DFT results

DFT-r2SCAN gives Ga4MnSc (Pmma, No. 51) a max. atomic-sphere spin moment ms of 3.59 μ_B. r²SCAN+rVV10 predicts that CaAg2F6 (P-1) has a max. atomic-sphere spin moment ms of 0.55 μ_B. DFT-r2SCAN gives CrAs2F (P-1, No. 2) a max. atomic-sphere spin moment ms of 2.59 μ_B. DFT-r2SCAN gives Fe8La20C12Te7 (Fm-3m, No. 225) a max. atomic-sphere spin moment ms of 2.27 μ_B and a min E(other magnetic orders) − min E(altermagnetic orders) of -15 meV per magnetic atom. DFT-r2SCAN gives Mn2N (Cmcm) a max. atomic-sphere spin moment ms of 3.22 μ_B. As measured, Mn2N (orthorhombic, Pbcn) has an ordered moment of 1.6 μB (for Mn, 120 K).